Relaxed structures from a DFT study of these cases:
- a 2-atom Nb cluster on bare CoSi2(111), ending in a Si-Co-Si trilayer
- a single Nb adatom on bare CoSi2(111), ending in a Si-Co-Si trilayer
- a 3-atom Nb cluster on bare CoSi2(111), ending in a Si-Co-Si trilayer
- a 4-atom Nb cluster on bare CoSi2(111), ending in a Si-Co-Si trilayer
- a 5-atom Nb cluster on bare CoSi2(111), ending in a Si-Co-Si trilayer
- a 6-atom Nb cluster on bare CoSi2(111), ending in a Si-Co-Si trilayer

They can include metastable forms and reference structures, such as a clean host or a free molecule. Learned potentials proposed many of the starting structures, and made any amorphous part.

A slab (Co27Nb6Si54), relaxed in RPBE with the first 27 atoms held:
87
Lattice="11.2586 0 0 -5.6293 9.7502 0 0 0 26.1" pbc="T T F"
Si 0 0 2
Si 3.753 0 2
Si 7.506 0 2
Si -1.876 3.25 2
Si 1.876 3.25 2
Si 5.629 3.25 2
Si -3.753 6.5 2
Si 0 6.5 2
Si 3.753 6.5 2
Co 0 2.167 2.766
Co 3.753 2.167 2.766
Co 7.506 2.167 2.766
Co -1.876 5.417 2.766
Co 1.876 5.417 2.766
Co 5.629 5.417 2.766
Co -3.753 8.667 2.766
Co 0 8.667 2.766
Co 3.753 8.667 2.766
Si 1.876 1.083 3.532
Si 5.629 1.083 3.532
Si 9.382 1.083 3.532
Si 0 4.333 3.532
Si 3.753 4.333 3.532
Si 7.506 4.333 3.532
Si -1.876 7.584 3.532
Si 1.876 7.584 3.532
Si 5.629 7.584 3.532
Si -3.735 8.672 5.04
Si 3.738 2.143 5.062
Si -0.009 2.159 5.061
Si 7.501 2.158 5.063
Si -1.881 5.425 5.057
Si 1.882 5.426 5.073
Si 5.657 5.429 5.057
Si -0.021 8.671 5.052
Si 3.759 8.684 5.058
Co 1.858 1.058 5.93
Co 5.605 1.07 5.932
Co -0.004 4.334 5.904
Co 3.787 4.323 5.895
Co 7.508 4.33 5.938
Co -1.889 7.591 5.927
Co 1.87 7.62 5.916
Co 5.661 7.608 5.918
Co 9.383 1.075 5.964
Si 1.887 3.224 6.716
Si -0.013 6.517 6.743
Si 3.768 6.515 6.687
Si 7.484 0.047 6.779
Si 11.248 0.015 6.818
Si 5.655 3.213 6.761
Si 9.373 3.234 6.761
Si -3.735 6.489 6.785
Si -1.898 9.747 6.798
Si -0.056 4.308 8.168
Si 3.824 4.314 8.155
Si 7.526 4.321 8.248
Si 5.672 7.605 8.182
Si 1.862 7.695 8.193
Si 1.829 1.069 8.275
Si 5.58 1.06 8.273
Si 9.374 1.082 8.293
Si -1.892 7.578 8.267
Co 3.787 6.595 9.015
Co 1.887 3.251 9.077
Co -0.011 6.536 9.13
Co 7.434 0.015 9.185
Co 5.594 3.209 9.15
Co -1.846 3.263 9.163
Si 1.905 5.44 9.211
Co 7.499 6.507 9.177
Co -1.94 9.731 9.164
Co 5.599 9.718 9.251
Si 7.517 2.193 9.734
Si -1.931 5.44 9.827
Si -0.035 2.111 9.897
Si 3.778 2.08 9.936
Si -0.082 8.692 9.92
Si -3.715 8.671 9.987
Si 5.998 5.143 10.075
Si 3.607 8.964 10.116
Nb 5.4 7.426 10.801
Nb 3.606 4.556 10.897
Nb 0.312 4.485 10.974
Nb 1.947 7.134 11.055
Nb 1.856 2.523 11.713
Nb 2.07 5.1 12.924
